{"compound": "C11b Ti₂Pd", "method": "EAM (force field)", "remark": "without LO-TO splitting", "highest zone-center phonon frequency [cm-1]": 252}